First-principles data

Calculations on CeFe2GeO6 (C2/m) with r²SCAN+U yield an atomic volume of 12 Å³ per atom. With DFT (r2SCAN), we obtain for TaNbAu2 (Cmm2) a ΔHf of -0.1 eV per atom. With r²SCAN+rVV10, we obtain for NaGaSiSe4 (Cmcm) a ΔHf of -0.8 eV per atom. With DFT (r2SCAN), we obtain for K2Sc2TiS6 (C2/m) an abs(CQ) for Sc of 1.46 MHz, a Sc NQR frequency ν_NQR (highest line) of 0.310 MHz, a Ti-site Vzz of -0.39 ×10²¹ V/m², an EFG asymmetry (Ti) of 0.96, an abs(CQ) for Ti of 2.34 MHz and a Ti NQR frequency ν_NQR (highest line) of 0.451 MHz. Calculations on C11H11N3O7 (P-1) with r²SCAN+rVV10 yield a mean Bader effective charge QB of C of 0.80 e, a mean Bader effective charge QB of H of 0.34 e, a mean Bader effective charge QB of O of -1.24 e and a mean Bader effective charge QB of N of -1.29 e. Calculations on Bi(SO3)F (P21/m) with DFT (r2SCAN) yield a shortest S–O bond length of 1.53 Å and a shortest Bi–F bond length of 2.15 Å. With r²SCAN+rVV10, we obtain for Sr3SnCl8 (I4/mmm) an E_hull of 25 meV atom⁻¹, a cohesive energy of 4.13 eV per atom, a D_calc of 3.32 g/cm^3 and a heat of formation with spin-orbit effects included of -2.477 eV per atom. Calculations on MgZn2N2 (P-3m1) with DFT (r2SCAN) yield an abs(CQ) for Zn of 22.7 MHz, a Zn NQR frequency ν_NQR (highest line) of 6.82 MHz, a N-site Vzz of 0.93 ×10²¹ V/m², an EFG asymmetry (N) of 0.00, an abs(CQ) for N of 0.461 MHz and a N NQR frequency ν_NQR (highest line) of 0.346 MHz.